Calculated properties

KTlCl2 in R-3m was studied in SevenNet-0 (machine-learned potential), where its volume per atom equals 33.5 Å³ per atom.
Within vdW-DF2, TiTe3 in P4/mmm (ε_biax = +1% in the (110) plane) is found to have a DOS within ~0.2 eV of E_F of 0.752 states/eV per atom, a Fermi-surface average of v_F of 5.319 10⁵ m/s, a spin polarisation in the vicinity of the Fermi level of 60.69 % and a highest spin magnetic moment among all atomic sites of 1.962 Bohr magnetons.